First-principles data

We ran AM05 on a lead substitutional on aluminum in orthorhombic Hf3AlN in Cmcm (site fraction 1/6) (remark: doubtful: it includes the strain energy of another functional's geometry) and found that its energy of substitution is 0.8 eV.

When arsenic at a substitutional site in fcc nickel (site fraction 1/27) is calculated with PBEsol, the energy of substitution is -0.7 eV.

We ran r2SCAN+D3(BJ)+SOC on La substituting for Sr (5-fold site) in Sr5InGa5 in P-6m2 (1 in 15) and found that its energy of substitution is -0.5 eV.

We ran PBEsol on a cadmium substitutional on niobium in fergusonite yttrium niobate in C2/c (site fraction 1/4) (remark: doubtful: the cell isn't fully relaxed) and found that its energy of substitution is 11.6 eV.

We ran PBEsol on Sb substituting for Pb in Tl2Pb2Se3 in P-1 (1 in 8) and found that its energy of substitution is 0.9 eV.

When a tellurium substitutional on selenium (site 1 of 3) in monoclinic arsenic triselenide in P21/c (site fraction 1/24) is calculated with HSE06+D3(BJ), the energy of substitution is 0.4 eV.

When a tin substitutional on antimony in rhombohedral La2AsSb in R-3m (site fraction 1/7) is calculated with OFR2 (remark: doubtful: it includes the strain energy of another functional's geometry), the energy of substitution is 1.7 eV.

We ran r2SCAN on a carbon substitutional on nitrogen in rhombohedral Ti2InN in R3m (site fraction 1/7) and found that its energy of substitution is 1.4 eV.

When Ta substituting for Sc (next to 4 In and 8 Sc) in Sc6InGa in P4/mmm (1 in 24) is calculated with HSE06, the energy of substitution is 0.9 eV.

We ran TM on a copper substitutional on platinum in hexagonal TaMoRu3Pt3 in P-6m2 (site fraction 1/9) (remark: doubtful: it includes the strain energy of another functional's geometry) and found that its energy of substitution is 1.0 eV.

When La substituting for Ba in Ba2LuTaO6 in Fm-3m (1 in 8) is calculated with optB88-vdW (remark: doubtful: it includes the strain energy of another functional's geometry), the energy of substitution is 1.2 eV.

We ran SCAN on a bismuth substitutional on barium (site 3 of 3) in γ-Ba4Ta2O9 in P63/m (site fraction 1/8) (remark: doubtful: it includes the strain energy of another functional's geometry) and found that its energy of substitution is 6.1 eV.